Within ωB97M-V/SMD//B3LYP-D4, the aqueous cleavage of the Si-C bond of Si(CH3)3-CH3 (a cluster model of a low-k organosilicate) by HF (3 further explicit waters, etchant at 1 mol/L, direct path with no adduct) (remark: this method missed its lab check) is found to have a Gibbs energy barrier at 25 °C (largest rise from the reactants or any minimum reached first) of 161.2 kJ/mol, a log10 of the Eyring rate per bond in s⁻¹ (25 °C, 1 mol/L of etchant) of -15.4 and a log10 of the second-order Eyring rate constant per bond in L mol⁻¹ s⁻¹ (25 °C, dilute limit) of -15.4. the isolated neutral Na–Zn diatomic system (lowest electronic state found, relative to the separate atoms) was studied in scalar-relativistic Hartree-Fock (remark: not checked against measurements), where its interaction energy (0.45 Å apart) equals 895.3 eV, its interaction energy (0.5 Å apart) equals 657.8 eV, its interaction energy (0.6 Å apart) equals 378.0 eV, its interaction energy (0.7 Å apart) equals 232.9 eV, its interaction energy (0.8 Å apart) equals 144.9 eV and its interaction energy (0.9 Å apart) equals 88.85 eV.